Simulation summary

We ran r²SCAN on HfOsSi (hafnium osmium silicide) (P-62m) (uniaxial strain ∥ [11-20]: -1.2%) and found that its lattice constant a is 6.591 Å, its lattice parameter c is 3.738 Å, its mass per unit volume is 14.16 g/cc, its avg. NN distance rNN is 2.562 Å, its shortest Si–neighbor distance in the first coordination shell is 2.465 Å and its longest Si bond length in the first coordination shell is 2.747 Å.